compound, symmetry, method, remark, ΔH_mix relative to W2MoO9 (P-3m1) and Re2MoO9 (P-3m1) [meV/atom]
ReWMoO9, P3m1, PET-MAD-S 1.6 (machine-learned potential), doubtful: the cell and its end members may not have kept one structure, -3.239